DFT results

formula	space group	system	theory	result
hexagonal Ti$_{2}$AlN	P6$_{3}$/mmc	-2% (0001) biaxial strain	PET-MAD-S 1.6 (machine-learned potential)	E(ε) − E(0) 8.681 meV atom⁻¹; average in-plane stress (tensile positive) -5.409 GPa
rock-salt lanthanum antimonide	-	-3% (001) biaxial strain	PET-OMat-S (machine-learned potential)	E(ε) − E(0) 29.16 meV atom⁻¹; average in-plane stress (tensile positive) -4.830 GPa
Mg2Si	Fm-3m	-0.5% biaxial strain in the (110) plane	PET-OMAD-S (machine-learned potential)	E(ε) − E(0) 0.392 meV atom⁻¹; average in-plane stress (tensile positive) -0.600 GPa
cubic AgCd	Pm$\bar{3}$m	uniaxial [111] strain of +1.2%	PET-OMAD-S (machine-learned potential)	E(ε) − E(0) 1.022 meV atom⁻¹; axial stress under uniaxial loading (tensile positive) 1.470 GPa
trigonal ordered Si$_{0.5}$Ge$_{0.5}$	P$\bar{3}$m1	+2% (0001) biaxial strain	SCAN	E(ε) − E(0) 11.36 meV atom⁻¹; average in-plane stress (tensile positive) 4.069 GPa
β-cristobalite SiO2	I-42d	+1.5% biaxial strain in the (001) plane	PBE+D3(BJ)	E(ε) − E(0) 0.861 meV atom⁻¹; average in-plane stress (tensile positive) 0.559 GPa
AlB2-type yttrium diboride	-	uniaxial [11$\bar{2}$0] strain of +2%	MACE-MPA-0 (machine-learned potential)	E(ε) − E(0) 4.935 meV atom⁻¹; axial stress under uniaxial loading (tensile positive) 6.505 GPa
marcasite-type iron diselenide	Pnnm	+2.4% (100) biaxial strain	PBEsol	E(ε) − E(0) 15.85 meV atom⁻¹; average in-plane stress (tensile positive) 6.507 GPa